Formula	Case	Theory	Remark	Result
gas-phase dissociative ionization e⁻ + SbMe2(NEtMe) → SbMe(NEtMe)⁺ + CH3 + 2 e⁻	-	PBE0-D3(BJ)//ωB97X-D3(BJ)	not checked against measurements	thermodynamic threshold energy at 0 K 8.67 eV
bare C54-TiSi2(001)	surface Ti atom (bonded to 8 Si, and to Al of the adsorbate; level with the adsorbate-free surface's top heavy atom) beside reacted AlHMe2 (split into C2H6Al (on Si and Ti) and H (on Si and Ti)), coverage 0.64 per nm²	r2SCAN+rVV10	the thin slab distorts; the surface is metastable, as it has a lower form; other products may be lower	minimum Ti–Si bond length 2.53 angstrom; longest Ti–Si bond 2.95 angstrom; length of the Ti-Al bond to the adsorbed species 2.95 angstrom
amorphous In-Zn mixed oxide with a molar In-to-Zn ratio of 2:1	O atom (neighbours Zn at 2.09 Å (which has 5 O), In at 2.13 Å (5 O), In at 2.18 Å (6 O), In at 2.19 Å (6 O)), defect-free, quenched sample 3, rearranged to a lower form, 1 eV broadening, energy scale calibrated to ZnO's measured peak	r2SCAN with half a core hole	such values missed their lab check; a learned potential made the glass	oxygen K-edge XAS onset (0.25 Mb cross-section threshold) 531.46 eV; center of gravity of the O K-edge absorption from 528 to 548 eV 538.49 eV; O K-edge XANES peak energy (peak 1 of 3) 533.3 eV; energy of the 2nd of 3 peaks in the O K-edge XANES 535.8 eV; position of the 3rd of 3 oxygen K-edge X-ray absorption peaks 546.5 eV
zincblende ZnS	chlorine interstitial, in the lowest form on its migration path	HSE06	a rival form or path lies close; not checked against measurements	relaxation volume at charge +1, Fermi level at the top of the valence band 30.3 Å^3; relaxation volume ΔV_rel of the +1 charge state, Fermi energy at the conduction band edge 40.4 Å^3